Computed values

Task: estimate the DFT-PBE result for CaYPS (space group No. 123) (under biaxial strain of -0.8% in the (100) plane).
Answer: near-Fermi-level density of states (DOS, window half-width ≈ 0.2 eV) 0.029 states/eV per atom

Task: estimate the DFT-PBE result for Ti2W2Co5Ni (space group No. 123).
Answer: near-Fermi-level density of states (DOS, window half-width ≈ 0.2 eV) 0.956 states/eV per atom, spin polarization P close to the Fermi level 9.68 % and maximum site-projected spin moment 1.365 Bohr magnetons